Calculations on the $\mathrm{V_{Al}}$–$\mathrm{Zn_{Al}}$ complex in wurtzite aluminium nitride (charge 0, spin 1, about Cs symmetry, nucleus: Al with 4 N at 1.85 to 1.90 Å, 4.66 Å from the atom with the most spin, mean of 2 alike) with r²SCAN on HSE06 geometries (remark: the ground state is unsure; may be spin-contaminated; the isotropic part lacks core polarization) yield an isotropic ²⁷Al hyperfine coupling a of 14.6 MHz and an axial ²⁷Al hyperfine coupling b (A∥ = a + 2b) of -0.55 MHz. Calculations on the $\mathrm{Ga_{Al}}$–$\mathrm{Cl_{O}}$ complex in alpha-aluminum(III) oxide (charge 0, spin 1/2, about C1 symmetry, nucleus: Al with 5 O at 1.78 to 2.00 Å and 1 Cl at 2.13 Å, 4.18 Å from the atom with the most spin) with HSE06 hybrid DFT (remark: this charge is never the stable one; the isotropic part lacks core polarization) yield an isotropic ²⁷Al hyperfine coupling a of 11.8 MHz and an axial ²⁷Al hyperfine coupling b (A∥ = a + 2b) of 0.66 MHz.